Formula & Functional & Shortest distance across [Å] & Interface dipole [eV] \\
\hline
Pm-3m NiAl(111) on Pnma GdGaO3(110) & r2SCAN+rVV10 & 1.74 & 0.17 \\